## Rb2O (#164)
DFT (PBEsol) results
formation energy from the elements: -0.97 eV/atom
experiment: Rb2O (Fm-3m): formation enthalpy = -78.9 kcal/mol, or -1.14 eV/atom (marked doubtful in source)

## Zr2AuAg (P4/mmm), on the lattice of Zr2AuZn
HISS results
mean density of states in a window of roughly ±0.2 eV centred on EF: 0.917 states/eV per atom
average band velocity magnitude at EF: 5.215 10⁵ m/s